First-principles data

HSE06 on r2SCAN geometries gives an O atom (bonded to 1 In, 2 Ga and 1 Zn; 3.33 Å from the defect) at an O vacancy (charge +2; the missing O was bonded to 2 In and 1 Ga; nearest metals Ga at 2.0 Å, In at 2.4 Å, In at 2.4 Å, Zn at 3.1 Å and Ga at 3.3 Å) in amorphous In-Ga-Zn oxide (In:Ga:Zn = 2:1:2) (remark: such values missed their lab check; a learned potential made the glass) a ¹⁷O quadrupolar coupling constant C_Q of 1.35 MHz.
HSE06 on r2SCAN geometries predicts that an O atom (bonded to 2 In and 1 Ga; 2.96 Å from the defect) at an O vacancy with one H 4.2 Å away (charge -1; as H on metal; the missing O was bonded to 2 In, 1 Ga and 1 Zn; the metals nearest to the vacant site are In at 1.6 Å, In at 2.0 Å, Zn at 2.2 Å, Ga at 3.3 Å and Ga at 3.4 Å) in amorphous InGaZnO4 (remark: such values missed their lab check; a learned potential made the glass; metals trap two of the electrons, and in HSE06 such forms are almost never as stable as charge +1) has a ¹⁷O quadrupolar coupling constant C_Q of 6.30 MHz.
LAK on r2SCAN geometries predicts that an O atom (bonded to 3 Ga and 1 Zn; to 2 Ga and 1 Zn without the defect; 2.89 Å from the defect) at interstitial H (charge -1; as a hydroxyl; nearest metals Zn at 2.2 Å, Ga at 2.6 Å, Ga at 2.7 Å, Ga at 2.8 Å and Ga at 2.9 Å) in amorphous gallium zinc oxide with an atomic Ga:Zn ratio of 5:1 (remark: such values missed their lab check; a learned potential made the glass; metals trap two of the electrons; includes a lasting rearrangement of the glass) has a ¹⁷O quadrupolar coupling constant C_Q of -2.78 MHz.
LAK on r2SCAN geometries gives an O atom (bonded to 2 In and 1 Ga; 2.77 Å from the defect) at an O vacancy (charge +2; the missing O was bonded to 1 In and 2 Ga; nearest metals Ga at 1.7 Å, In at 2.3 Å, Ga at 2.9 Å, Ga at 3.0 Å and In at 3.5 Å) in amorphous In-Ga-Zn-O (In:Ga:Zn = 3:2:1) (remark: such values missed their lab check; a learned potential made the glass; the sign means little, as η is near 1) a ¹⁷O quadrupolar coupling constant C_Q of -2.94 MHz.
HSE06 on r2SCAN geometries gives an O atom (bonded to 1 Ga and 3 Zn; 3.98 Å from the defect) at an O vacancy holding one H (charge +1; as H on metal; the missing O was bonded to 1 In, 1 Ga and 1 Zn; nearest metals Zn at 1.9 Å, In at 2.2 Å, In at 3.0 Å, Zn at 3.1 Å and Zn at 3.1 Å) in amorphous In-Ga-Zn-O (In:Ga:Zn = 2:1:3) (remark: such values missed their lab check; a learned potential made the glass; includes a lasting rearrangement of the glass) a ¹⁷O quadrupolar coupling constant C_Q of -2.96 MHz.
LAK on r2SCAN geometries predicts that an O atom (bonded to 2 Ga and 1 Zn; 3.17 Å from the defect) at an O vacancy (charge +2; the missing O was bonded to 3 Ga; nearest metals Ga at 1.7 Å, Ga at 1.9 Å, Ga at 2.5 Å, Ga at 3.3 Å and Zn at 3.3 Å) in amorphous gallium zinc oxide with an atomic Ga:Zn ratio of 2:1 (remark: such values missed their lab check; a learned potential made the glass; includes a lasting rearrangement of the glass) has a ¹⁷O quadrupolar coupling constant C_Q of 5.59 MHz.
LAK on r2SCAN geometries predicts that an O atom (bonded to 1 Ga and 2 Zn; 3.86 Å from the defect) at an O vacancy (charge 0; the missing O was bonded to 3 Zn; nearest metals Zn at 1.6 Å, Zn at 1.7 Å, Zn at 2.1 Å, Zn at 3.0 Å and Zn at 3.0 Å) in amorphous In-Ga-Zn-O (In:Ga:Zn = 1:1:4) (remark: such values missed their lab check; a learned potential made the glass) has a ¹⁷O quadrupolar coupling constant C_Q of 5.54 MHz.
r2SCAN gives an O atom (neighbours Ga at 1.84 Å (which has 4 O), Ga at 1.93 Å (5 O), Zn at 2.02 Å (4 O); 2.47 Å from the defect) at an O vacancy with one H 2.4 Å away (charge -1; as H on metal; the missing O was bonded to 1 Ga and 2 Zn; the metals nearest to the vacant site are Ga at 1.4 Å, Zn at 1.6 Å, Zn at 1.7 Å, Ga at 3.3 Å and Ga at 3.4 Å) in amorphous Ga-Zn oxide (Ga:Zn = 1:1) (remark: such values missed their lab check; a learned potential made the glass; metals trap two of the electrons) a ¹⁷O quadrupolar coupling constant C_Q of -4.73 MHz and an EFG asymmetry parameter η of 0.69.
r2SCAN predicts that an O atom (bonded to 3 In and 1 Ga; 2.64 Å from the defect) at interstitial H (charge +1; as a hydroxyl; nearest metals In at 2.3 Å, In at 2.6 Å, In at 2.7 Å, In at 2.9 Å and In at 3.3 Å) in amorphous In-Ga-Zn-O (In:Ga:Zn = 3:1:1) (remark: such values missed their lab check; a learned potential made the glass; includes a lasting rearrangement of the glass; the sign means little, as η is near 1) has a ¹⁷O quadrupolar coupling constant C_Q of -1.96 MHz and an EFG asymmetry parameter η of 0.93.
LAK on r2SCAN geometries gives an O atom (bonded to 4 In; 2.73 Å from the defect) at an O vacancy holding one H (charge -1; as H on metal; the missing O was bonded to 3 In and 1 Zn; nearest metals In at 1.8 Å, In at 2.3 Å, Zn at 2.7 Å, In at 3.7 Å and In at 3.8 Å) in amorphous In-Zn oxide (In:Zn = 2:1) (remark: such values missed their lab check; a learned potential made the glass; it may ionize in a larger cell; metals trap two of the electrons, and in HSE06 such forms are almost never as stable as charge +1) a ¹⁷O quadrupolar coupling constant C_Q of 2.11 MHz.
HSE06 on r2SCAN geometries predicts that an O atom (bonded to 2 In, 1 Ga and 1 Zn at 1.95 to 2.24 Å) in amorphous In-Ga-Zn oxide (In:Ga:Zn = 1:2:1) (defect-free, quenched sample 7) (remark: such values missed their lab check; a learned potential made the glass) has a ¹⁷O quadrupolar coupling constant C_Q of -1.01 MHz.
HSE06 on r2SCAN geometries predicts that an O atom (bonded to 2 In and 2 Zn; 3.27 Å from the defect) at an O vacancy (charge 0; the missing O was bonded to 4 Zn; nearest metals Zn at 1.6 Å, Zn at 1.7 Å, Zn at 1.8 Å, Zn at 2.4 Å and Zn at 3.4 Å) in amorphous indium zinc oxide with an atomic In:Zn ratio of 1:2 (remark: such values missed their lab check; a learned potential made the glass) has a ¹⁷O quadrupolar coupling constant C_Q of 1.92 MHz.
r2SCAN gives an O atom (bonded to 1 In, 2 Ga and 1 Zn at 1.88 to 2.29 Å) in amorphous In-Ga-Zn-O (In:Ga:Zn = 2:3:1) (pristine, quenched model 5) (remark: such values missed their lab check; a learned potential made the glass) a ¹⁷O quadrupolar coupling constant C_Q of -3.23 MHz and an EFG asymmetry parameter η of 0.35.
LAK on r2SCAN geometries gives an O atom (bonded to 3 In and 1 Ga; 3.37 Å from the defect) at an O vacancy holding one H (charge +1; as H on metal; the missing O was bonded to 3 In and 1 Ga; nearest metals Ga at 1.8 Å, In at 2.2 Å, In at 2.3 Å, In at 2.8 Å and Ga at 3.4 Å) in amorphous indium gallium oxide with an atomic In:Ga ratio of 3:1 (remark: such values missed their lab check; a learned potential made the glass) a ¹⁷O quadrupolar coupling constant C_Q of -3.07 MHz.
HSE06 on r2SCAN geometries predicts that an O atom (bonded to 3 In; to 4 In without the defect; 2.84 Å from the defect) at an O vacancy (charge +2; the missing O was bonded to 2 In and 1 Ga; nearest metals Ga at 2.2 Å, In at 2.3 Å, In at 2.4 Å, Zn at 3.0 Å and In at 3.0 Å) in amorphous In-Ga-Zn-O (In:Ga:Zn = 4:1:1) (remark: such values missed their lab check; a learned potential made the glass; includes a lasting rearrangement of the glass) has a ¹⁷O quadrupolar coupling constant C_Q of 5.99 MHz.
HSE06 on r2SCAN geometries predicts that an O atom (bonded to 1 In, 1 Ga and 2 Zn at 1.92 to 2.22 Å) in amorphous In-Ga-Zn-O (In:Ga:Zn = 1:4:1) (pristine, quenched model 3) (remark: such values missed their lab check; a learned potential made the glass; the sign means little, as η is near 1) has a ¹⁷O quadrupolar coupling constant C_Q of 2.09 MHz.
r2SCAN gives an O atom (bonded to 4 In; 2.95 Å from the defect) at an O vacancy with one H 2.5 Å away (charge -1; as H on metal; the missing O was bonded to 2 In and 1 Ga; the metals nearest to the vacant site are In at 1.4 Å, Ga at 1.6 Å, In at 2.2 Å, In at 3.2 Å and In at 3.5 Å) in amorphous In-Ga-Zn-O (In:Ga:Zn = 10:1:1) (remark: such values missed their lab check; a learned potential made the glass; metals trap two of the electrons, and in HSE06 such forms are almost never as stable as charge +1) a ¹⁷O quadrupolar coupling constant C_Q of -2.04 MHz and an EFG asymmetry parameter η of 0.49.
HSE06 on r2SCAN geometries gives an O atom (bonded to 1 Ga and 2 Zn; 3.75 Å from the defect) at an O vacancy (charge 0; the missing O was bonded to 2 Ga and 1 Zn; nearest metals Ga at 1.7 Å, Ga at 1.7 Å, Zn at 2.8 Å, Ga at 3.2 Å and Ga at 3.3 Å) in amorphous In-Ga-Zn-O (In:Ga:Zn = 1:3:2) (remark: such values missed their lab check; a learned potential made the glass) a ¹⁷O quadrupolar coupling constant C_Q of 5.27 MHz.
HSE06 on r2SCAN geometries predicts that an O atom (bonded to 2 Ga and 1 Zn; 3.05 Å from the defect) at interstitial H (charge +1; as a hydroxyl; nearest metals Ga at 2.3 Å, Zn at 2.4 Å, Ga at 2.4 Å, Ga at 2.6 Å and Zn at 2.7 Å) in amorphous Ga-Zn oxide (Ga:Zn = 1:2) (remark: such values missed their lab check; a learned potential made the glass; the sign means little, as η is near 1) has a ¹⁷O quadrupolar coupling constant C_Q of 5.33 MHz.
HSE06 on r2SCAN geometries gives an O atom (bonded to 1 In and 3 Ga at 1.94 to 2.25 Å) in amorphous indium gallium oxide with an atomic In:Ga ratio of 1:1 (pristine, quenched model 8) (remark: such values missed their lab check; a learned potential made the glass) a ¹⁷O quadrupolar coupling constant C_Q of 4.47 MHz.
HSE06 on r2SCAN geometries gives an O atom (bonded to 3 Ga; 3.52 Å from the defect) at an O vacancy (charge 0; the missing O was bonded to 1 In and 2 Ga; nearest metals In at 1.8 Å, Ga at 1.8 Å, Ga at 3.0 Å, Ga at 3.1 Å and Ga at 3.5 Å) in amorphous indium gallium oxide with an atomic In:Ga ratio of 1:5 (remark: such values missed their lab check; a learned potential made the glass) a ¹⁷O quadrupolar coupling constant C_Q of 6.00 MHz.
r2SCAN gives an O atom (bonded to 1 Ga and 3 Zn at 1.82 to 2.38 Å) in amorphous Ga-Zn oxide (Ga:Zn = 1:5) (defect-free, quenched sample 7) (remark: such values missed their lab check; a learned potential made the glass) a ¹⁷O quadrupolar coupling constant C_Q of 3.81 MHz and an EFG asymmetry parameter η of 0.56.
LAK on r2SCAN geometries predicts that an O atom (bonded to 4 Zn; 3.16 Å from the defect) at an O vacancy holding one H (charge -1; as H on metal; the missing O was bonded to 1 In and 3 Zn; nearest metals Zn at 1.6 Å, Zn at 1.9 Å, In at 2.1 Å, Zn at 2.5 Å and Zn at 3.1 Å) in amorphous indium zinc oxide with an atomic In:Zn ratio of 1:5 (remark: such values missed their lab check; a learned potential made the glass; it may ionize in a larger cell; metals trap two of the electrons, and in HSE06 such forms are almost never as stable as charge +1) has a ¹⁷O quadrupolar coupling constant C_Q of 2.91 MHz.
r2SCAN predicts that an O atom (bonded to 1 In and 2 Ga; 2.70 Å from the defect) at an O vacancy with two H 3.5 and 4.1 Å away (charge 0; as two H on metals; the missing O was bonded to 1 In and 2 Ga; the metals nearest to the vacant site are Ga at 2.0 Å, In at 2.0 Å, Ga at 2.3 Å, In at 3.0 Å and In at 3.5 Å) in amorphous indium gallium oxide with an atomic In:Ga ratio of 1:2 (remark: such values missed their lab check; a learned potential made the glass) has a ¹⁷O quadrupolar coupling constant C_Q of 6.66 MHz and an EFG asymmetry parameter η of 0.29.